Simulation summary

SevenNet-l3i5 (machine-learned potential) predicts that Ag4IrNiAl6 [P4mm] has an incompressibility of 109 GPa.
PET-OMat-S (machine-learned potential) gives MnCu4In3 [P3m1] an incompressibility of 70 GPa.
PET-OMat-S (machine-learned potential) predicts that BaMgAg2V2O8 [P-3] has an incompressibility of 79 GPa.
DFT (r2SCAN) predicts that Mn2SnSe4 [I-42m] has an incompressibility of 28 GPa.
MACE-MPA-0 (machine-learned potential) gives FePt5Zn4 [P4/mmm] an incompressibility of 182 GPa.
PET-OMat-S (machine-learned potential) predicts that Y3Co2Zn4 [P-6] has an incompressibility of 76 GPa.
DFT (PBEsol) predicts that NbCo2Al [P4/mmm] has an incompressibility of 211 GPa.
EAM (force field) predicts that CoNi5Al2 [I4/mmm] has an incompressibility of 116 GPa.
HSE06+D3 predicts that carbon dioxide [R-3m] has an incompressibility of 6 GPa. In experiments on CO2 (I, Pa-3), the bulk modulus is 6 GPa (high-pressure phase, zero-pressure value).
PET-OMat-S (machine-learned potential) predicts that HgCd3S3Te [R3m] has an incompressibility of 46 GPa.
HSE12 gives Y2AuZn3 [P4mm] an incompressibility of 69 GPa.
DFT (PBEsol) gives Cs2GeClBr3 [Immm] an incompressibility of 19 GPa.
PET-OMat-S (machine-learned potential) gives PdAuSi4 [P4/mmm] (remark: doubtful: the cell is unstable against strain in DFT) an incompressibility of 125 GPa.
DFT (PBEsol) predicts that BaCoNi3O8 [R-3m] has an incompressibility of 97 GPa.
SevenNet-l3i5 (machine-learned potential) predicts that zinc metagermanate [R32] has an incompressibility of 180 GPa.
DFT (r2SCAN) gives Co2Cu2Ni [P-1] (P-1 configuration, 61% heteroatomic pairs) an incompressibility of 183 GPa.